DFT results

1. Rb2Re3Se6 (space group No. 15): r²SCAN+rVV10 mean Bader charge (Rb) 0.80 e, mean Bader charge (Re) 0.75 e, mean Bader charge (Se) -0.64 e
2. AgPd6Pt (space group No. 225): DFT (r2SCAN) mean Bader charge (Pd) 0.01 e, mean Bader charge (Pt) -0.25 e, mean Bader charge (Ag) 0.18 e
3. c-zirconium(IV) nitride (space group No. 220): DFT (r2SCAN) mean Bader charge (Zr) 2.31 e, mean Bader charge (N) -1.73 e
4. Cr2Al (space group I4/mmm): DFT (r2SCAN) mean Bader charge (Cr) -0.22 e, mean Bader charge (Al) 0.44 e
5. AgBPd3 (space group No. 38): DFT (r2SCAN) mean Bader charge (Pd) -0.18 e, mean Bader charge (Ag) 0.17 e, mean Bader charge (B) 0.37 e
6. AgPbBrCl2 (space group P21/m): r²SCAN+rVV10 mean Bader charge (Ag) 0.50 e, mean Bader charge (Pb) 1.31 e, mean Bader charge (Br) -0.54 e, mean Bader charge (Cl) -0.63 e
7. MgPdSrZn (space group No. 160): DFT (r2SCAN) mean Bader charge (Sr) 1.35 e, mean Bader charge (Mg) 1.41 e, mean Bader charge (Pd) -1.95 e, mean Bader charge (Zn) -0.80 e
8. Hf3TiP4 (space group P3m1): DFT (r2SCAN) mean Bader charge (Hf) 1.77 e, mean Bader charge (Ti) 1.51 e, mean Bader charge (P) -1.70 e
9. Ac4F2O2Se3 (space group No. 164): DFT (r2SCAN) mean Bader charge (Ac) 2.19 e, mean Bader charge (O) -1.47 e, mean Bader charge (Se) -1.37 e, mean Bader charge (F) -0.86 e
10. ScFe4Al (space group F-43m): DFT (r2SCAN) mean Bader charge (Sc) 1.49 e, mean Bader charge (Fe) -0.53 e, mean Bader charge (Al) 0.64 e
11. Au3Sb4Tm3 (space group No. 220): DFT (r2SCAN) mean Bader charge (Tm) 1.74 e, mean Bader charge (Au) -1.22 e, mean Bader charge (Sb) -0.39 e
12. AsCl6NaTl2 (space group No. 148): r²SCAN+rVV10 mean Bader charge (Na) 0.88 e, mean Bader charge (Tl) 0.79 e, mean Bader charge (As) 1.39 e, mean Bader charge (Cl) -0.64 e
13. manganese hexafluorozirconate (space group No. 12): r²SCAN+U+rVV10 mean Bader charge (Mn) 1.68 e, mean Bader charge (Zr) 2.89 e, mean Bader charge (F) -0.76 e
14. Al2LaPtZn (space group No. 129): DFT (r2SCAN) mean Bader charge (La) 1.55 e, mean Bader charge (Pt) -3.23 e, mean Bader charge (Zn) -0.92 e, mean Bader charge (Al) 1.30 e
15. MnRh4TiZn2 (space group No. 123): DFT (r2SCAN) mean Bader charge (Ti) 1.55 e, mean Bader charge (Mn) 0.85 e, mean Bader charge (Rh) -0.78 e, mean Bader charge (Zn) 0.35 e
16. SbHSF10 (space group P21/c): r²SCAN+rVV10 mean Bader charge (Sb) 3.40 e, mean Bader charge (H) 0.76 e, mean Bader charge (S) 2.87 e, mean Bader charge (F) -0.70 e